Simulation summary

PET-OMat-S (machine-learned potential) predicts that silicon replacing indium (next to 3 As and 1 P) in CuPt-ordered InP0.5As0.5 in R3m, #160 (sublattice concentration 1/14) has a substitution energy of 0.40 eV.
PBEsol+D3(BJ) gives Sn substituting for Al in Ga2AlAsSb2 in P3m1 (1 in 4) (remark: doubtful: it includes the strain energy of another functional's geometry) a substitution energy of 0.78 eV.